According to DFT (r2SCAN), Sr3Nb2As4 (space group R-3m) has an atomic volume of 27.6 Å3/atom.